DFT results

compound, case, method, remark, apparent barrier referenced to separated reactants [eV], ΔE‡_rev [eV]
SiO2(101) surface (α-cristobalite) bearing 4.9 OH/nm² as single silanols, "reaction O-Zr(C5H5)(NMe2)2* + O3 → O-Zr(C5H5)(NMe2)(NMeCH2-OOOH)* (oxidant's insertion; following O-H* + ZrCp(NMe2)3 → O-Zr(C5H5)(NMe2)2* + HNMe2; the grafted Zr is bonded to one O of the surface), A = 1.63 nm² per surface cell", rev-vdW-DF2//r²SCAN+rVV10, not checked against measurements; a lower path may exist; one determinant describes ozone poorly, -0.43, 1.50